diamond cubic silicon [Fd3̄m, cubic], Cd(Si), charge +1, spin 3/2, about Td symmetry, nucleus: Si with 3 Si at 2.33 Å and 1 Cd at 2.58 Å, 2.58 Å from the atom with the most spin, mean of 4 alike by r²SCAN on HSE06 geometries (remark: the isotropic part lacks core polarization) → isotropic hyperfine interaction with the ²⁹Si nucleus -21.5 MHz, axial component b of the ²⁹Si hyperfine tensor (A∥ = a + 2b) -10.6 MHz